DFT results

Formula & Symmetry & System & Theory & Remark & Result \\
\hline
YZnAsS & R-3m & - & r2SCAN+D3(BJ) & - & formation enthalpy -1.38 eV per atom \\
trigonal ZrMo2SiC4 & P3m1 & - & HSE12 & - & frequency of the lowest Γ-point optical mode (negative values denote imaginary frequencies) 84.77 cm^-1 \\
orthorhombic Rb4AlGa3Si2Ge2 & Imm2 & - & SCAN & doubtful: it includes the strain energy of another functional's geometry & enthalpy of mixing ΔH_mix from the P-6m2 end members Rb2Ga2SiGe and Rb2Al2SiGe -0.344 meV/atom \\
orthorhombic Li2Pd3O4 & Immm & - & MACE-MPA-0 (machine-learned potential) & - & formation enthalpy -1.01 eV per atom \\
monoclinic Sn2Si3C3 & Pm & biaxially strained by -0.5% in the (100) plane & DFT-HSE06 & - & calculated band gap 0.00 eV \\
tetragonal Sr4SnTe5 & I4/mmm & - & PET-OMat-S (machine-learned potential) & - & formation enthalpy -1.45 eV per atom \\
rhombohedral TaMo6 & R-3m & biaxially strained by -1% in the (0001) plane & EAM (force field) & - & atomic volume 15.7 Å³ per atom \\
tetragonal HfSiSe4 & I41/amd & - & BEEF-vdW & - & calculated band gap 0.67 eV \\
rhombohedral In5P2AsSb2 & R3m & - & PET-MAD-S 1.6 (machine-learned potential) & without LO-TO splitting & highest optical phonon frequency at Γ 318 cm^-1 \\
rhombohedral LaCu2Si & R-3m & same cell size and shape as LaNi2Si & HISS & - & calculated band gap 0.00 eV \\
rhombohedral silver aluminum ditelluride (AgAlTe2) & R-3m & - & DFT-r2SCAN & - & (ρλ)_ab 49.86 10⁻¹⁶ Ω m²; (ρλ)_c 37.34 10⁻¹⁶ Ω m² \\
tetragonal AuPd2Zn & I4/mmm & - & HSEsol & - & calculated band gap 0.00 eV \\
monoclinic ScAlGe & P21/m & - & DFT-r2SCAN & - & DOS near EF (about ±0.4 eV) 0.315 states/eV per atom \\
rhombohedral BiGeTe2 & R-3m & - & HISS & - & atomic volume 29.1 Å³ per atom \\
monoclinic LaAlTa2O8 & P2/m & - & TASK & doubtful & electron effective mass 1.10 m0 \\
MgMo2Pt3 & P4/mmm & - & DFT-r2SCAN & - & ρ 14.55 g/cm3; mean nearest-neighbour (NN) spacing 2.753 Å; a-axis length 2.762 Å; c-axis lattice parameter 11.99 Å; mean Pt-site bond distance (CN = 12) 2.784 Å \\